{"compound": "SrRu2P2", "space_group": "No. 139", "method": "r2SCAN", "root-mean-square displacement of Sr along one axis at 0 K [Å]": 0.044, "root-mean-square displacement of Ru along one axis at 0 K [Å]": 0.034, "root-mean-square displacement of P along one axis at 0 K [Å]": 0.045}
{"compound": "Sr2Sn(OH)8", "space_group": "No. 14", "method": "r2SCAN", "root-mean-square displacement of Sr along one axis at 0 K [Å]": 0.042, "root-mean-square displacement of Sn along one axis at 0 K [Å]": 0.034, "root-mean-square displacement of O along one axis at 0 K [Å]": 0.065, "root-mean-square displacement of H along one axis at 0 K [Å]": 0.138}
{"compound": "Aurivillius-phase SrBi2Ta2O9", "space_group": "Cmc21", "method": "r2SCAN", "root-mean-square displacement of Sr along one axis at 0 K [Å]": 0.039, "root-mean-square displacement of Bi along one axis at 0 K [Å]": 0.033, "root-mean-square displacement of Ta along one axis at 0 K [Å]": 0.027, "root-mean-square displacement of O along one axis at 0 K [Å]": 0.059}
{"compound": "monoclinic BIT", "method": "r2SCAN", "root-mean-square displacement of Bi along one axis at 0 K [Å]": 0.034, "root-mean-square displacement of Ti along one axis at 0 K [Å]": 0.039, "root-mean-square displacement of O along one axis at 0 K [Å]": 0.060}